Simulation summary

Calculations on Ge2SiN4 (Pm, #6) with PBE (remark: doubtful) yield a hole mass (harmonic mean over directions) of 6.343 m_e.
Calculations on tetragonal tungsten trioxide (P4/ncc, #130) with GLLB-SC (remark: doubtful) yield a hole mass (harmonic mean over directions) of 2.019 m_e.
With PW91, we obtain for BaNCTeCl (P21/m, #11) (remark: doubtful) a hole mass (harmonic mean over directions) of 1.678 m_e.
Calculations on a free-standing 2D crystal of MoSe2 (molybdenum diselenide) with GFN1-xTB (tight binding) (remark: doubtful) yield a hole mass (harmonic mean over directions) of 1.096 m_e.
With PBEsol+U, we obtain for KScTi2O6 (Pmm2, #25) (remark: doubtful) a hole mass (harmonic mean over directions) of 2.181 m_e.
With PBE, we obtain for alpha-calcium pentafluoroaluminate (C2/c, #15) (shear strain of +4.5% between the [001] and [010] directions) (remark: doubtful) a hole mass (harmonic mean over directions) of 5.234 m_e.
With PBE+D4, we obtain for K2CaC2O6 (R-3m, #166) a hole mass (harmonic mean over directions) of 2.289 m_e.
Calculations on GaAlBN3 (P3m1, #156) (P = 2.5 GPa) with mBJ yield a hole mass (harmonic mean over directions) of 0.665 m_e.
With WC, we obtain for SrGa2As2 (P21/c) a hole mass (harmonic mean over directions) of 0.541 m_e.
With r2SCAN, we obtain for Cd6S4SeTe (P3m1) (remark: doubtful: the gap is so narrow that the bands may be inverted) a hole mass (harmonic mean over directions) of 0.292 m_e.
With PBEsol, we obtain for BaPbZr2O6 (P4/mmm) (-1.5% uniaxial strain along [110]) (remark: doubtful) a hole mass (harmonic mean over directions) of 1.496 m_e.
With SCAN, we obtain for vacancy-ordered double perovskite cesium hexachloroplatinate (Fm-3m, #225) (under uniaxial strain of +1% in the [111] direction, other dimensions fixed) a hole mass (harmonic mean over directions) of 3.561 m_e, an energy relative to the unstrained cell of 0.086 meV/atom and a uniaxial stress, positive in tension of 0.288 GPa.
With r2SCAN, we obtain for Al3AsSb2 (Imm2, #44) a hole mass (harmonic mean over directions) of 0.210 m_e.
Calculations on B4N3P (Pmm2, #25) with PBE+D3(BJ) (remark: doubtful) yield a hole mass (harmonic mean over directions) of 0.437 m_e.
With r2SCAN, we obtain for PbZrO3 (lead zirconate) (Amm2, #38) (+1.6% biaxial strain in (010), no Poisson relaxation) a hole mass (harmonic mean over directions) of 0.659 m_e and a mean in-plane stress, positive in tension of 4.413 GPa.
Calculations on Ca2In2O5 (Pmm2, #25) with PBEsol (remark: doubtful) yield a hole mass (harmonic mean over directions) of 1.457 m_e.